DFT results

Sb2STe2 (#160), +2.25% (0001) biaxial strain / SevenNet-0+D3(BJ) (machine-learned potential) / volume: 29.1 Å³/atom
InGaAsN (#24) / PET-OMat-S (machine-learned potential) / volume: 19.2 Å³/atom